formula & space group & functional & volume [Å³ per atom] \\
\hline
Ti$_4$NiZn & P4/mmm, No. 123 & r²SCAN & 15.3 \\
BaLaAu$_2$Sn$_2$ & P$\bar{3}$m1, No. 164 & r²SCAN & 28.9 \\